| Crystal | Symmetry | System | Functional | Result |
|---|---|---|---|---|
| tetragonal Ru₂DySi₂ | I4/mmm | - | GGA-PBE | bulk modulus B0 153 GPa |
| rhombohedral NiCuLa₂O₆ | R3̄ | double counting: fixed, kelvin: 600 | PBEsol+DMFT at 600 K with a fixed double counting | magnetic-ion PDOS normalized to the total DOS at the poorer DMFT gap edge (0 when the gap is absent or determined by a wide band) 0.0 % |